formula; system; theory; remark; log10 of the uptake rate on Ru(0001) over that on SiO2 (250 °C); log10 of the uptake rate on Ru(0001) over that on SiO2 (350 °C)
clean Ru(0001) surface versus an a-SiO₂ surface with 4.1 OH groups per nm²; "initial uptake of RuO4 after the inhibitor trimethoxy(propyl)silane (100 Pa; a layer with a one-molecule gap in each cell wherever it stays), p_precursor = 10 Pa"; transition-state theory on optB88-vdW//r2SCAN+rVV10 (no better than guessing on published processes); "r2SCAN+rVV10 missed its lab check on sticking probabilities; first steps on ideal surfaces, not a film's selectivity; one patch of a glass that a learned potential made; the slab has a lower form; this approach missed its lab check on selectivity; uptake on Ru(0001) may be too high"; 6.1; 5.8